Computed values

AlRe2 in I4/mmm, No. 139, Re-rich by 0.2 at.%
functional: PBEsol + transition-state theory with an assumed prefactor
remark: the same calculation in r2SCAN missed its lab check on diffusion in compounds; the path's top is no true saddle, so the barrier is a little low; a lower path may exist
Arrhenius activation energy at 300 °C of the net-transport (not tracer) diffusivity of Re (in the basal plane): 5.25 eV
log10 of the net-transport (not tracer) diffusivity of Re in cm²/s at 100 °C (in the basal plane): -70.5
log10 of the net-transport (not tracer) diffusivity of Re in cm²/s at 300 °C (in the basal plane): -45.7
log10 of the net-transport (not tracer) diffusivity of Re in cm²/s at 400 °C (in the basal plane): -38.9